Calculated properties

| compound | symmetry | method | remark | formation energy [eV/atom] |
|---|---|---|---|---|
| monoclinic Ti₂Ru₃Ni₂Al₃ | C2/m | SCAN+rVV10 | doubtful: it includes the strain energy of another functional's geometry | -0.85 |
| trigonal YZr₃C₂S₂ | P3m1 | HSE06 hybrid DFT | doubtful: it includes the strain energy of another functional's geometry | -1.50 |
| CdPtSi | Pnma | HSE06 hybrid DFT | doubtful: it includes the strain energy of another functional's geometry | -0.45 |
| monoclinic MgInSiN₃ | Cc | PBEsol+D3 | doubtful: it includes the strain energy of another functional's geometry | -0.90 |